Computed values

1. rock-salt MgO, (B(Mg)–Va(O)) defect complex, charge 0, spin 1/2, about Cs symmetry, nucleus: Mg with 5 O at 2.05 to 2.13 Å and 1 B at 2.48 Å, 2.48 Å from the atom with the most spin, mean of 2 alike: r2SCAN on HSE06 geometries ²⁵Mg NQCC -0.96 MHz, integrated spin magnetization in the atom's Voronoi volume 0.052 electrons
2. α-Al₂O₃, (Mg(Al)–Si(Al)) defect complex, charge -1, spin 1/2, about C1 symmetry, nucleus: Mg with 6 O at 1.94 to 2.09 Å, part of the defect, 3.11 Å from the atom with the most spin: hybrid DFT (HSE06) (remark: this charge is never the stable one) ²⁵Mg NQCC 3.54 MHz, asymmetry parameter of the electric-field-gradient (EFG) tensor 0.69, integrated spin magnetization in the atom's Voronoi volume 0.001 electrons
3. h-BN (P63/mmc), B on N's site next to Mg on B's site, at the measured lattice, charge +2, spin 1/2, about Cs symmetry, nucleus: Mg with 3 N at 2.15 to 2.18 Å and 1 B at 2.28 Å, part of the defect, 2.28 Å from the atom with the most spin: PBEsol on HSE06 geometries (remark: the sign means little, as η is near 1) ²⁵Mg NQCC 11.0 MHz